Computed values

At the r²SCANh level, chromium tetraphosphide (CrP4) (C2/c, No. 15) shows a μ_spin(Cr) of 2.13 Bohr magnetons.

At the vdW-DF2 level, chromic fluoride (CrF3) (R-3c, No. 167) shows a μ_spin(Cr) of 2.35 Bohr magnetons. Experiment gives it an ordered moment of 3 μB (for Cr, 4.2 K).